Within r²SCAN, Co2RuIr (I-4m2, #119) is found to have a volume of 12 Å³ per atom.